First-principles data

ordered Ta₀.₂Nb₀.₈Ru (space group P2/m) (+1.6% [001] uniaxial strain) was studied in r2SCAN, where its d_max from Ta to its first coordination shell equals 2.653 Å and its avg. transverse strain εT equals -0.540 %. Within r2SCAN, tantala (space group C2/m) (-1.2% [100] uniaxial strain) is found to have a d_max from Ta to its first coordination shell of 2.095 Å and an avg. transverse strain εT of -0.064 %. Nb₃TaAsP₃ (space group Cm) (-1.5% (001) biaxial strain) was studied in r2SCAN, where its d_max from Ta to its first coordination shell equals 2.598 Å and its strain along the (001) plane normal equals 1.263 %. PtTaSe₄ (space group P2/m) (pressure: 2 GPa) was studied in r²SCAN+D3(BJ), where its d_max from Ta to its first coordination shell equals 2.593 Å and its (V − V0)/V0 equals -4.875 %. Ta3Mo5 (space group Imm2) (-1% biaxial strain in the (100) plane) was studied in r2SCAN, where its d_max from Ta to its first coordination shell equals 3.227 Å and its strain along the (100) plane normal equals 0.694 %. NbTaO₅ (space group Pm) (+1.6% (001) biaxial strain) was studied in r2SCAN, where its d_max from Ta to its first coordination shell equals 2.151 Å and its strain along the (001) plane normal equals -1.004 %. tantalum diarsenide (space group C2/m) (-3% [010] uniaxial strain) was studied in r2SCAN, where its d_max from Ta to its first coordination shell equals 3.319 Å and its avg. transverse strain εT equals 0.608 %. Mo₃WTa (space group Cm) (-1.2% (001) biaxial strain) was studied in r2SCAN, where its d_max from Ta to its first coordination shell equals 2.804 Å and its strain along the (001) plane normal equals 1.355 %. Within r2SCAN, TaMo3 (space group Immm) is found to have a d_max from Ta to its first coordination shell of 2.789 Å. VTaSi₆C₈ (space group Pm) (-1.5% [100] uniaxial strain) was studied in r2SCAN, where its d_max from Ta to its first coordination shell equals 2.103 Å and its avg. transverse strain εT equals 0.273 %. TaAl₂C₂ (space group Immm) (pressure: 3 GPa) was studied in r2SCAN, where its d_max from Ta to its first coordination shell equals 2.175 Å and its (V − V0)/V0 equals -1.507 %. Ta3W2Nb3 (space group Imm2) (at 4 GPa) was studied in r2SCAN, where its d_max from Ta to its first coordination shell equals 3.315 Å and its (V − V0)/V0 equals -1.777 %. WNbTaHfC₄ (space group Cm) (-1.5% [001] uniaxial strain) was studied in r2SCAN, where its d_max from Ta to its first coordination shell equals 2.243 Å and its avg. transverse strain εT equals 0.360 %. RhTa₅ (space group Cmmm) was studied in r2SCAN, where its d_max from Ta to its first coordination shell equals 3.277 Å. Within r2SCAN, Al₇Co₂Nb₂Ta (space group Cm) (-0.75% [010] uniaxial strain) is found to have a d_max from Ta to its first coordination shell of 2.884 Å and an avg. transverse strain εT of 0.138 %. Within r2SCAN, Ta2CoIrGe2 (space group Pmc21) (+2.4% biaxial strain in the (100) plane) is found to have a d_max from Ta to its first coordination shell of 3.482 Å and a strain along the (100) plane normal of -2.650 %.